Task: estimate the PET-MAD-S 1.6 (machine-learned potential) result for Ba5SrLa2Zn8 (I4/mmm).
Answer: volume 31.1 Å³ per atom

Q: What does r²SCAN+D3(BJ) give for WSeS (C2/m) (C2/m order with 65% unlike pairs)?
A: The volume is 19.3 Å³ per atom.

Task: estimate the PBEsol+DMFT result for cubic TiIrCuIn (F-43m, No. 216) (+0.8% equibiaxial strain in (111)).
Answer: largest long-lived d-shell local moment in the paramagnetic state 0.187 Bohr magnetons, maximum short-time (τ = 0) d-shell moment 1.579 Bohr magnetons and quasiparticle mass enhancement factor m*/mb 1.117

Q: What does PBEsol give for TaAsSe (Immm)?
A: The volume is 18.4 Å³ per atom.